compound & space group & system & method & remark & result \\
\hline
indium aluminum arsenide (In$_2$AlAs$_3$) & Cm & - & DFT-PBEsol & - & mean first-shell distance at the As site 2.981 Å \\
Bi$_4$CaK$_2$Rb$_2$Sr$_3$ & Fmm2 & in the Rb$_2$K$_2$Sr$_3$CaSb$_4$ lattice & DD-r2SCANH & - & computed band gap E$_g$ 1.9 eV \\
CdCs$_2$La$_2$S$_6$Zn & Amm2 & - & DFT-PBEsol & - & bulk modulus K 25 GPa \\
CsGeSbI6 & P312 & lattice fixed to that of TlGeSbI6 & vdW-DF2 & - & computed minimum direct band gap 2.012 eV \\
intermetallic Zr$_8$In & I4/mmm & in the Ti$_8$In lattice & PET-OMat-S (machine-learned potential) & - & frequency of the lowest Γ-point optical mode (negative values denote imaginary frequencies) 104.0 1/cm \\
iron digermanide & I4/mcm & - & hybrid DFT (HSE06) & doubtful & frequency of the lowest Γ-point optical mode (negative values denote imaginary frequencies) 125.1 1/cm \\
CCuS$_2$W$_2$ & P3m1 & - & PET-OMAD-S (machine-learned potential) & - & formation energy -0.2 eV atom⁻¹ \\
Y2IrSi2 & P4/mbm & - & DFT (LDA) & - & computed band gap E$_g$ 0.0 eV \\
ordered Sn$_{0.2}$Si$_{0.8}$C & I$\bar{4}$ & - & DFT-PBEsol & - & ε$_s$ 11 \\
Sr2PbSnO6 & P21/c & at 12 GPa & DFT (r2SCAN) & - & frequency of the lowest Γ-point optical mode (negative values denote imaginary frequencies) 89.10 1/cm \\
Ba2SrNBi & P4/mmm & - & PET-MAD-S 1.6+D3(BJ) (machine-learned potential) & - & elastic modulus C$_{44}$ 34.86 GPa; ν$_{VRH}$ 0.212; isotropic aggregate V$_P$ 3.709 km/s; transverse elastic wave velocity in the polycrystal 2.241 km/s; θ$_D$^el 234.1 K \\
CaCl$_3$N$_3$Sr$_3$Zn$_2$ & Cm & - & DFT-PBEsol & - & density 4.245 g/cm^3; average nearest-neighbor distance 2.429 Å; unit-cell parameter a 6.235 Å; cell parameter along the b axis 10.79 Å; cell parameter along the c axis 7.110 Å; ∠(a, c) of the conventional cell 107.8 ° \\
Au2MnGeS4 & I-4 & on the lattice of Ag2MnGeS4 & r2SCAN+rVV10 & - & magnetization M 0.0 μB per atom \\
Hg2InAlI4 & P1 & +0.75% biaxial strain in the (001) plane & N12-SX & - & computed band gap E$_g$ 2.1 eV \\
intermetallic Zr$_2$Co$_2$Ag & Immm & under biaxial strain of -0.75% in the (001) plane & PBEsol+DMFT & - & computed band gap E$_g$ 0.0 eV \\
AlCNNb$_3$ & P$\bar{3}$m1 & - & hybrid DFT (HSE06) & - & computed band gap E$_g$ 0.0 eV \\
CdCu$_2$GeS$_3$Te & Cm & - & RS-DDH & - & computed band gap E$_g$ 1.0 eV \\
CaPb$_4$S$_3$Se$_2$ & C2/m & - & DFT (r2SCAN) & doubtful & effective mass of electrons 0.24 mₑ \\
CN$_4$NbTa$_4$ & P3m1 & - & DFT-PBEsol & without LO-TO splitting & highest Γ-point phonon frequency 692 1/cm \\
intermetallic NbVAu$_2$ & P4/mmm & under biaxial strain of -0.75% in the (110) plane & hybrid DFT (HSE06) & - & density of states within about 0.2 eV of the Fermi energy 0.604 states/eV per atom; average band velocity magnitude at E$_F$ 4.734 10⁵ m/s; energy difference ΔE with respect to the unstrained lattice -0.237 meV/atom; mean in-plane stress σ$_∥$ (positive = tensile) -1.086 GPa \\
nickel tin fluoride (NiSnF$_6$) & R$\bar{3}$ & -3% axial strain in the [0001] direction & PBEsol+DMFT & - & computed band gap E$_g$ 6.0 eV \\
intermetallic Ti$_3$Mo$_2$Pt & P4/mmm & under 2 GPa pressure & DFT (r2SCAN) & - & atomic volume 15 Å^3/atom \\
silver lithium telluride (AgLiTe) & Pnma & in the NaLiTe lattice & DFT-PBEsol & without LO-TO splitting & highest Γ-point phonon frequency 318 1/cm \\
barium chromium fluoride (BaCrF$_6$) & R$\bar{3}$m & under biaxial strain of +1% in the (0001) plane & DFT-PBEsol & - & frequency of the lowest Γ-point optical mode (negative values denote imaginary frequencies) 31.48 1/cm \\